1. tantalum mononitride in P-6m2, no. 187, Y dissolved, chemical-potential range limited by precipitation of the pure elements or by vacancies forming spontaneously, without other compounds as competing phases: optB86b-vdW on r2SCAN geometries (remark: the same calculation in r2SCAN missed its lab check) equilibrium activation energy Q for diffusion via Ta vacancies in the Ta-rich limit, measured from its lowest-energy site 6.63 eV, equilibrium activation energy for diffusion by the Ta vacancy mechanism, relative to its most stable site (N-rich limit) 3.96 eV
2. amorphous mixed oxide of indium, gallium and zinc in the atomic proportions 1:1:4, defects: none: r2SCAN with semicore states (remark: such values missed their lab check; a learned potential made the glass) ¹⁷O ⟨abs(C_Q)⟩ (mean over 6 quenched cells) 3.07 MHz, site-averaged absolute NQCC (C_Q) of O-17, minimum among 6 quenched structures 2.96 MHz, mean absolute ¹⁷O quadrupolar coupling constant C_Q (maximum of 6 quenched samples) 3.19 MHz, 1σ spread of the average magnitude of the ¹⁷O nuclear quadrupole coupling constant (C_Q) over 6 quenched structures 0.08 MHz, average absolute ⁶⁷Zn quadrupole coupling constant C_Q over 6 quenched models 20.9 MHz, lowest average absolute ⁶⁷Zn quadrupole coupling constant C_Q of 6 quenched models 18.8 MHz
3. the gas-phase oxidative addition Cu(acac) + SiH2Cl2 → CuH(SiHCl2)(acac), acac: acetylacetonate: r2SCAN-D4//ωB97X-D3(BJ) (remark: the same calculation in ωB97M-V missed its lab check on activation energies; a lower saddle may exist) activation enthalpy at 298 K relative to the separated reactants on the triplet surface 147.4 kJ/mol
4. reaction Mo(EtCp)* + H* → Mo* + EtCpH* on Mo(110), EtCpH: 1-ethylcyclopentadiene: harmonic transition-state theory on rev-vdW-DF2 (remark: this method missed its lab check on barriers; an adsorbate's ring lies on the surface, and has nearly left its metal; the saddle is only one stage's, and another may be higher; DFT didn't follow the whole path) base-10 logarithm of the per-site forward rate constant in s⁻¹ at 200 °C and unit coverages -8.2, base-10 logarithm of the per-site forward rate constant in s⁻¹ at 300 °C and unit coverages -4.5, base-10 logarithm of the per-site forward rate constant in s⁻¹ at 400 °C and unit coverages -1.9
5. germanium, Bi-vacancy complex, at the measured lattice, charge 0, spin 1/2, about Cs symmetry, nucleus: Ge with 4 Ge at 2.44 to 2.46 Å, 4.18 Å from the atom with the most spin, mean of 2 alike: HSE06 (remark: probably depends on the cell's size; sensitive to the k-mesh; rough, as it's sensitive to the k-mesh; the isotropic part lacks core polarization) germanium-73 hyperfine tensor eigenvalue closest to zero -2.89 MHz, ⁷³Ge hyperfine principal value A_2 (ordered by magnitude) -2.95 MHz, ⁷³Ge A-tensor eigenvalue of largest magnitude -6.70 MHz
6. amorphous mixed oxide of indium, gallium and zinc in the atomic proportions 1:4:1, O atom (bonded to 1 Ga and 2 Zn at 1.90 to 1.98 Å), quenched sample no. 3, free of defects: HSE06 on r2SCAN geometries (remark: such values missed their lab check; a learned potential made the glass) oxygen-17 quadrupolar coupling C_Q 3.73 MHz
7. reaction HfH(NH2)CpCl2* → HfH(NH2)Cl2* + (Cp)* on Hf/N-terminated HfN(100): harmonic transition-state theory on RPBE//rev-vdW-DF2 log10 k_f(200 °C) in s⁻¹ 2.6, log10 k_f(300 °C) in s⁻¹ 4.4, log10 k_f(400 °C) in s⁻¹ 5.6, log10 of the reverse rate constant in s⁻¹ at 300 °C, per site at unit coverages 3.8
8. Ga2O3 (amorphous), one N2 molecule, deepest energy well in a single cell, centered 2.56 Å from the closest atom of the undisturbed matrix, with a closest contact of 2.57 Å between N and O: r2SCAN+rVV10 (remark: not checked against measurements; a learned potential made the glass) binding energy of the dissolved species in the host (free gas as zero, negative if bound) 0.17 eV, zero-point energy (ZPE) contribution to the energy of solution 0.05 eV
9. indium(III) phosphide, P antisite on the In site next to S substituting for P, charge +1, atom: S with 3 In at 2.52 Å and 1 P at 3.16 Å, part of the defect: HSE06 ΔSCF on r2SCAN geometries (remark: such values missed their lab check, which had only other elements; one k-point can split like atoms by about 0.3 eV) ΔE_B(S 2p) relative to S_P (q = +1) -0.89 eV
10. monoclinic ZrO2 in P21/c, Mg on Zr's site next to N on O's site, charge 0, at a 3-fold site of O, C1 symmetry, atom: the defect's N, with 1 O, 2 Zr and 1 Mg as neighbours: r2SCAN highest local vibrational mode (LVM) frequency with only this atom allowed to move 799 1/cm, Einstein wavenumber along the intermediate principal axis (all other atoms fixed) 542 1/cm, lowest principal Einstein frequency of the atom with the rest of the lattice held fixed 377 1/cm
11. adlayer of dmap on Al-terminated NiAl(100), 1.49 nm² cell, dmap: 1-dimethylamino-2-propoxide: RPBE//rev-vdW-DF2 (remark: not checked against measurements) ⟨ΔE_f⟩ per adsorbate at 0.7 nm⁻² vs. CH4(g), H2O(g), NH3(g), H2(g) 4.25 eV, ⟨ΔE_f⟩ per adsorbate at 1.3 nm⁻² vs. CH4(g), H2O(g), NH3(g), H2(g) 4.40 eV, ⟨ΔE_f⟩ per adsorbate at 2.0 nm⁻² vs. CH4(g), H2O(g), NH3(g), H2(g) 4.63 eV, ⟨ΔE_f⟩ per adsorbate at 2.7 nm⁻² vs. CH4(g), H2O(g), NH3(g), H2(g) 4.98 eV, ⟨ΔE_f⟩ per adsorbate at 3.3 nm⁻² vs. CH4(g), H2O(g), NH3(g), H2(g) 5.03 eV, ⟨ΔE_f⟩ per adsorbate at 4.0 nm⁻² vs. CH4(g), H2O(g), NH3(g), H2(g) 5.22 eV
12. magnesia, B substituting for Mg next to F substituting for O, charge -1, spin 1/2, about Cs symmetry, nucleus: Mg with 5 O at 2.02 to 2.42 Å and 1 B at 2.25 Å, 2.25 Å from the atom with the most spin: PBEsol on HSE06 geometries (remark: the isotropic part lacks core polarization) isotropic hyperfine constant a(²⁵Mg) -46.7 MHz, anisotropic ²⁵Mg hyperfine coupling constant b (A∥ = a + 2b) -2.27 MHz
13. (0001)-oriented wurtzite Ga0.67Sc0.33N between short-circuited iridium-terminated IrAl(001) electrodes, 8 cation layers thick, ordered alloy with zigzag minority-cation chains, CsCl-type IrAl strained to match the film, abrupt interfaces, single domain: LDA on r2SCAN+rVV10 geometries (remark: not checked against measurements) E_z in the film (+z along the out-of-plane polarization) -1.0 MV/cm
14. amorphous In-Ga-Zn oxide (In:Ga:Zn = 10:1:1), O atom (bonded to 4 In; 3.34 Å from the defect) at an O vacancy (charge 0; the missing O was bonded to 2 In, 1 Ga and 1 Zn; nearest metals In at 1.4 Å, Ga at 1.7 Å, In at 2.5 Å, Zn at 2.6 Å and In at 3.5 Å): r2SCAN (remark: not checked against measurements; a learned potential made the glass; with the core hole its sign may differ) initial-state O 1s core-level binding energy shift relative to the O average in the defect-free film 0.28 eV, initial-state ΔBE(O 1s) vs. the same atom without the defect 0.10 eV
15. (101) face of alpha-cristobalite SiO2 carrying 4.9 hydroxyls per square nanometre as single silanols, C atom (in C7H9Mn; bonded to 3 H and C) of the adsorbed product of the step O-H* + Mn(EtCp)2 → O-Mn(EtCp)* + EtCpH, 0.61 nm⁻² coverage: PBEsol ΔSCF on r2SCAN+rVV10 geometries (remark: not checked against measurements; the free molecule's spin state is unsure; the product may have lower forms) C 1s chemical shift referenced to the carbon atom bonded to 4 H in the free CH4 molecule -1.03 eV
16. cassiterite (stannic oxide), Zn substituting for Sn next to Zn substituting for Sn, charge -3, spin 1/2, about Cs symmetry, nucleus: Sn with 6 O at 2.05 to 2.07 Å, 4.81 Å from the atom with the most spin, mean of 2 alike: HSE06 site spin magnetisation (Voronoi-cell integration) 0.000 electrons
17. substrate-free film of 6 cation layers cut parallel to (001) from crystalline GeO2 of the α-PbO2 structure type (Pbcn), 2×1 slab with H2O adsorbed on both sides, 5 per 46 Å² on each, indexed to a 4.3 × 5.3 × 4.8 Å cell: one-shot HSE06 on r2SCAN+rVV10 orbitals and geometries (remark: not checked against measurements; some molecules are loosely bound and turn easily; sensitive to the arrangement of H) IP − IP_bare (each from the bulk valence band edge and averaged over both faces) -1.75 eV
18. α-AlF3(01-12) with a single AlF3 ad-unit, ligand transfer F* + Hhfac → hfac* + HF, which hands hfac to the added Al atom (originally bonded to 5 F), periodic surface cell, 1.92 nm² in area: HSE06-D3(BJ)//r2SCAN+rVV10 (remark: not checked against measurements; the product has a lower form) net reaction energy including product desorption, relative to the separated reactants 0.75 eV, ΔE_des of the gaseous product 0.24 eV
19. Na2Si2O5 (amorphous), reaction Si-O + HF → Si-F + H-O of one molecule with one Si-O bond, single typical site: bond length 1.61 Å, Si under attack with 4 O neighbors, departing O with 2 Si neighbors and a bond angle of 162°: r2SCAN+rVV10 (remark: a learned potential made the glass; other bonds change too) ΔZPE of the pre-reaction complex (vs. free molecule + bare glass) 0.09 eV, change in zero-point energy on reaction (from the free molecule and the empty glass) 0.12 eV
20. bare monoclinic HfO2(-111), ordered monolayer of the carboxylic acid C7H5F9O2 (R-COOH → RCOO* + H*, R = 1H,1H,2H,2H-perfluorohexyl, H* on a surface anion): rev-vdW-DF2 (remark: this kind of calculation missed its lab check) preferred areal density based on per-molecule energy (2.29 versus 3.44) 2.29 molecules/nm²
21. missing arsenic atom with 2 added fluorine atoms near the interface of Al2O3 with the cation-terminated In0.5Ga0.5As(001) substrate, 2.0 Å into the In0.5Ga0.5As from interface 1, its upper cation-terminated (001) face against Al2O3: r2SCAN (remark: one site in one model; includes a wider rearrangement of the stack; not checked against measurements) binding energy (positive if bound) relative to 2 separate atoms of interstitial F 6.6 Å into the In0.5Ga0.5As (Fermi level at the VBM of In0.5Ga0.5As) 3.53 eV, binding energy (positive if bound) relative to 2 separate atoms of interstitial F 6.6 Å into the In0.5Ga0.5As (Fermi level at mid-gap of In0.5Ga0.5As) 3.34 eV, binding energy (positive if bound) relative to 2 separate atoms of interstitial F 6.6 Å into the In0.5Ga0.5As (Fermi level at the CBM of In0.5Ga0.5As) 3.15 eV
22. one V atom on free-standing monolayer GaS with one S vacancy in the upper face: rev-vdW-DF2 on r2SCAN+rVV10 geometries (remark: not checked against measurements; a trap on the path costs more to leave; from below, a trap on the path costs more to leave) penetration barrier from above, relative to the landing site 1.40 eV, crossing barrier from the lower face to the upper face, with the landed adatom as initial state 0.73 eV
23. amorphous In-Zn-O with In:Zn = 5:1, O atom (bonded to 4 In; 3.68 Å from the defect) at an O vacancy holding one H (charge -1; as H on metal; the missing O was bonded to 3 In; nearest metals In at 1.8 Å, In at 2.1 Å, In at 2.4 Å, In at 3.4 Å and In at 3.6 Å): r2SCAN (remark: not checked against measurements; a learned potential made the glass; it may ionize in a larger cell; metals trap two of the electrons, and in HSE06 such forms are almost never as stable as charge +1; without the cell's charged background, about 0.2 eV higher per unit of positive charge; with the core hole its sign may differ) initial-state O 1s core-level binding energy shift relative to the O average in the defect-free film 0.01 eV, initial-state ΔBE(O 1s) vs. the same atom without the defect -0.15 eV
24. amorphous mixed oxide of indium, gallium and zinc in the atomic proportions 1:3:6, O atom (bonded to 1 In, 1 Ga and 2 Zn; 3.35 Å from the defect) at an O vacancy with one H 2.4 Å away (charge -1; as H on metal; the missing O was bonded to 2 In, 1 Ga and 1 Zn; the metals nearest to the vacant site are In at 1.7 Å, Ga at 1.9 Å, Zn at 2.3 Å, In at 2.6 Å and Zn at 3.4 Å): r2SCAN (remark: not checked against measurements; a learned potential made the glass; it may ionize in a larger cell; metals trap two of the electrons, and in HSE06 such forms are almost never as stable as charge +1; without the cell's charged background, about 0.2 eV higher per unit of positive charge; with the core hole its sign may differ) initial-state O 1s core-level binding energy shift relative to the O average in the defect-free film -0.18 eV, initial-state ΔBE(O 1s) vs. the same atom without the defect -0.01 eV
25. cubic boron phosphide, H substituting for P, off-centre H configuration, q = +2, n_def = 1 × 10^20 cm^-3, phonon–electron scattering omitted: PBEsol (partly with r2SCAN force constants) + T-matrix and Boltzmann transport (remark: the same calculation in r2SCAN missed its lab check on dopants that give free carriers; from a small supercell, whose images affect the defect strongly) mean rate of pure mass-difference scattering of phonons by defects at 1.5 THz 0.034 ns⁻¹, mean rate of pure mass-difference scattering of phonons by defects at 2 THz 0.11 ns⁻¹, mean rate of pure mass-difference scattering of phonons by defects at 3 THz 0.51 ns⁻¹, mean rate of pure mass-difference scattering of phonons by defects at 4 THz 1.6 ns⁻¹, mean rate of pure mass-difference scattering of phonons by defects at 6 THz 7.9 ns⁻¹, mean rate of pure mass-difference scattering of phonons by defects at 8 THz 28 ns⁻¹
26. adsorbate-free Ru(0001), one impact of a neutral 25 eV Ar atom, launched straight down at a 0 K slab, toward a spot 0.1 Å from the highest Ru atom, on a line 0.10 Å from a top Ru and 1.48 Å from another Ru 2.0 Å below the top: r2SCAN molecular dynamics (remark: one trajectory, not a mean) kinetic energy of the atoms remaining in or on the target in the last MD frame (584 fs) 4.28 eV, change in potential energy ΔU at the end of the trajectory, t = 584 fs 5.79 eV, cumulative energy removed by heat-bath damping at the end of the run (t = 584 fs) 8.09 eV
27. Zn vacancy with added H near the interface of amorphous Al2O3 on ZnO(11-20), ZnO side of interface 1, d = 2.3 Å: HSE06 (remark: one site in one model; not checked against measurements) E_b(H) at constant q = +1 (vs. free H atom, E_b > 0 means bound) 4.71 eV, E_b(H) at constant q = 0 (vs. free H atom, E_b > 0 means bound) 5.39 eV, E_b(H) at constant q = -1 (vs. free H atom, E_b > 0 means bound) 5.19 eV, H binding energy E_b (free-atom reference, positive if bound, E_F at ZnO midgap) 5.19 eV, energy gain on capture of a neutral H atom from vacuum (Fermi level at the ZnO conduction-band minimum, positive if exothermic) 4.02 eV
28. grain boundary diffusion of Cl along the Σ7 (321)[-111] symmetric tilt boundary in fcc Cu: RPBE (remark: the same calculation in r2SCAN missed its lab check) E_seg relative to the most stable bulk Cu site (negative = bound) -0.91 eV
29. reaction TaF* → Ta* + F* on Si-terminated TaSi2(10-12) precovered with 2.6 SiCl per nm², slab area 1.53 × 10⁻¹⁴ cm² per cell: r2SCAN+rVV10//rev-vdW-DF2 (remark: the same calculation in rev-vdW-DF2 missed its lab check on clean surfaces' barriers) activation energy from the adsorbed reactant 1.71 eV, activation energy of the reverse reaction from the separately adsorbed products 0.20 eV, difference in gas-referenced transition-state energy between the covered and clean surfaces (covered − clean) -0.10 eV
30. third transition state in the aqueous cleavage of the Si-N bond of Si(NHSiH3)2(OH)-NHSiH3 (a cluster model of silicon nitride) by F⁻ with NH4⁺, 3 further explicit waters, etchant at 1 mol/L, its parts already together, associative path; at this point: Si-N breaks: ωB97M-V/SMD//B3LYP-D4 Si–N(leaving group) Wiberg bond index 0.15, partial charge on the central Si from IAO population analysis 1.84 e, intrinsic atomic orbital (IAO) charge of the departing nitrogen -0.99 e
31. 6L WS2 with AbA-BcB-CaC-AbA-CaC-BcB stacking, stacking listed bottom to top, anions in uppercase: LDA (remark: not checked against measurements) a (fixed at the monolayer value) 3.131 Å, change in electrostatic potential from the bottom vacuum to the top vacuum -78.7 mV, vertical electric polarisation P_2D (upwards taken as positive) -0.697 pC/m
32. ditantalum nitride in P-31m, no. 162, bound S–vacancy pair, with the vacancy on the N site,, most stable of the nonequivalent N vacancy sites: RPBE on rescaled r2SCAN geometries (remark: not checked against measurements; the lowest interstitial has a host atom off its site, which may take a high barrier to reach; in the undisturbed crystal it would dissolve less, bind to vacancies more strongly and perhaps move faster) log10 of the vacancy-to-host-atom ratio at which half of the sulfur is trapped at 100 °C -33.8, log10 of the vacancy-to-host-atom ratio at which half of the sulfur is trapped at 400 °C -18.8, log10 of the vacancy-to-host-atom ratio at which half of the sulfur is trapped at 800 °C -11.8